Calculated properties

the aqueous cleavage of the Si-N bond of SiF3-NHSiH3 (a cluster model of silicon nitride) by HF, 1 further explicit water, etchant at 1 mol/L, associative path | r2SCAN-D4/SMD//B3LYP-D4 (remark: this method missed its lab check; the change with temperature is unreliable; rough, as its top isn't a saddle; ωB97M-V's Si-N barriers are far below those from measured etch rates) | log10 of the Eyring rate constant per bond (s⁻¹) at 80 °C and 1 M etchant: 5.3
the aqueous cleavage of the Al-As bond of AlCl2(H2O)-AsH2 (a cluster model of AlAs) by OH⁻, 3 further explicit waters, etchant at 1 mol/L, hydrolysis | LC-ωPBE-D3(BJ)/SMD//B3LYP-D4 (remark: this method missed its lab check; the change with temperature is unreliable; the metal has fewer neighbors than in many solids, so may react far more easily than its film; the metal may hold too few waters; ωB97M-V's barriers on metals are below measured ones) | log10 of the Eyring rate constant per bond (s⁻¹) at 80 °C and 1 M etchant: 6.3